{"compound": "ScZrP₂", "space_group": "R3̄m, No. 166", "system": "(101̄4) face", "method": "r2SCAN", "work function [eV]": 3.71}
{"compound": "Ba₃Ta₂O₇", "space_group": "I4/mmm, No. 139", "system": "(001) face", "method": "r2SCAN+rVV10", "work function [eV]": 2.60}
{"compound": "SrPdSi", "space_group": "P2₁3, No. 198", "system": "(201) face", "method": "r2SCAN", "work function [eV]": 3.38}
{"compound": "YNi2Ge3", "space_group": "I4/mmm", "system": "(114) surface, no spin", "method": "r2SCAN", "work function [eV]": 4.07}